First-principles data

- ClFLi2 [P4/mmm, tetragonal], (1 1 0)-oriented surface, thickness t = 21.2 Å: PBEsol surface energy -0.26 J/m²
- AuIn [P4/mmm], (110) surface, 10.7 Å film: PBE surface energy 0.32 J/m²
- CTaTi [P3m1, trigonal], (11-20)-oriented surface, thickness t = 9.2 Å: PBEsol surface energy 3.26 J/m²
- Pb2Rh [I4/mcm, tetragonal], (1 0 1)-oriented surface, thickness t = 11.0 Å: r²SCAN+rVV10 (remark: doubtful: it includes the strain energy of another functional's geometry) surface energy 0.84 J/m²
- cadmium tin diarsenide (CdSnAs2) [R-3m, rhombohedral], (11-20)-oriented surface, thickness t = 8.0 Å: LDA (remark: doubtful: it includes the strain energy of another functional's geometry) surface energy 0.68 J/m²
- CN3Nb2Ta2 [C2/m, monoclinic], (0 1 0)-oriented surface, thickness t = 4.5 Å: r²SCAN (remark: doubtful: it includes the strain energy of another functional's geometry) surface energy 2.88 J/m²
- NaLiCl2 [R-3m], (11-20) surface, 9.4 Å film: PBEsol surface energy 0.33 J/m²
- Ge2LaTi [Cmcm, orthorhombic], (0 0 1)-oriented surface, thickness t = 8.3 Å: r²SCAN (remark: doubtful: it includes the strain energy of another functional's geometry) surface energy 1.38 J/m²
- ordered Ga0.8Al0.2As [Imm2, orthorhombic], (1 0 0)-oriented surface, thickness t = 6.0 Å: PET-OMAD-S (machine-learned potential) surface energy 0.69 J/m²
- CoNiSi4 [R-3m, rhombohedral], (11-20)-oriented surface, thickness t = 9.4 Å: SevenNet-0 (machine-learned potential) surface energy 0.99 J/m²
- CrHfN3Ti [Imm2, orthorhombic], (0 1 0)-oriented surface, thickness t = 6.5 Å: PBEsol surface energy 1.40 J/m²
- fcc palladium, (1 1 0)-oriented surface, thickness t = 8.2 Å: PBEsol surface energy 2.00 J/m² [measured: Pd (fcc, Fm-3m): mean surface energy = 2.1 J/m²]
- lanthanum yttriate (LaYO3) [P3m1, trigonal], (11-20)-oriented surface, thickness t = 5.7 Å: BLYP (remark: doubtful: it includes the strain energy of another functional's geometry) surface energy 1.02 J/m²
- Ni4Pd [R-3m, rhombohedral], (10-11)-oriented surface, thickness t = 4.5 Å: MACE-MPA-0 (machine-learned potential) surface energy 1.95 J/m²
- AuCuSn2 [P-3m1, trigonal], (11-20)-oriented surface, thickness t = 6.3 Å: RPBE (remark: doubtful: it includes the strain energy of another functional's geometry) surface energy 0.74 J/m²
- 4H-Ag [P63/mmc], (0001) surface, 16.9 Å film: PBEsol surface energy 0.98 J/m² [measured: Ag (Fm-3m): mean surface energy = 1.12 J/m² (polycrystal)]